| Compound | System | Theory | Remark | IR intensity per cell with the field normal to the surface [km/mol] |
|---|---|---|---|---|
| α-cristobalite SiO₂(101) surface with 4.9 single silanol groups per nm² | band of the antisymmetric Si-C stretch of CH3 bonded to Si (mixed with the rock of CH3 bonded to Si; skeletal bend at Si bonded to two C, N and O; one mode per cell) at the reacting site after the step O-H* + SiMe3(NC4H8) → O-SiMe2(NC4H8)* + CH4, 1.6 nm² surface cell | rev-vdW-DF2 | not checked against measurements; the product may have lower forms | 1.7 |